| compound | space group | functional | phononic thermal conductivity κ_ph parallel to the crystallographic a axis at room temperature from the BTE at the r2SCAN level [W/(m K)] | κ_L along b at room temperature (r2SCAN, phonon BTE) [W/(m K)] | lattice thermal conductivity along the c axis at room temperature (BTE, r2SCAN) [W/(m K)] | phonon mean free path at 50% cumulative lattice thermal conductivity at room temperature (BTE, r2SCAN) [nm] | r2SCAN-BTE orientationally averaged lattice thermal conductivity at room temperature in the isotopically pure limit [W/(m K)] | Γ_4ph/Γ_total of heat-carrying phonons at room temperature (r2SCAN, BTE) [%] |
|---|---|---|---|---|---|---|---|---|
| spinel MgRh2O4 | - | DFT-r2SCAN | 55.91 | 55.91 | 55.91 | 205.2 | 56.20 | 2.7 |
| tetragonal MgCdZn2Te4 | #121 | r2SCAN+rVV10 | 6.53 | 6.53 | 5.77 | 166.1 | 6.42 | 19.7 |
| orthorhombic Bi2GeO5 | #36 | r2SCAN+rVV10 | 1.29 | 1.80 | 2.28 | 9.7 | 1.79 | 17.7 |
| columbite-type zinc metavanadate | - | DFT-r2SCAN | 2.86 | 2.35 | 4.37 | 14.4 | 3.23 | 8.0 |
| trigonal Ti2SnO6 | #162 | DFT-r2SCAN | 7.89 | 7.89 | 7.65 | 84.9 | 7.86 | 13.5 |
| Ca6GeO8 | Fm-3m | DFT-r2SCAN | 8.71 | 8.71 | 8.71 | 50.2 | 8.83 | 3.4 |
| tetragonal CaB2C2 | #140 | DFT-r2SCAN | 44.92 | 44.92 | 14.39 | 26.5 | 38.82 | 7.7 |
| Ca3Al2P4 | C2/c | DFT-r2SCAN | 2.78 | 2.52 | 2.36 | 20.7 | 2.57 | 14.7 |